{"compound": "NbW3S8", "system": "2D slab, -2.4% uniaxial strain along the shortest lattice vector", "method": "PBE", "D(E) averaged from about 0.2 eV below to about 0.2 eV above EF [states/eV per atom]": 0.354}